GW (G₀W₀@HSE06) gives ScIn2N3 (space group P-3m1) (-1% biaxial strain in the (0001) plane) a theoretical smallest direct gap of 2.320 eV. AM05 predicts that ordered Hg0.25Mg0.75O (space group No. 115) has a theoretical smallest direct gap of 0.842 eV. HSE06 gives ordered Al0.6In0.4As (space group No. 44) a theoretical smallest direct gap of 1.711 eV. HISS gives Al6AsP2Sb3 (space group No. 156) (+3% (11-20) biaxial strain) a theoretical smallest direct gap of 1.053 eV, a strain energy of 20.91 meV per atom and an average in-plane stress (tensile positive) of 4.355 GPa.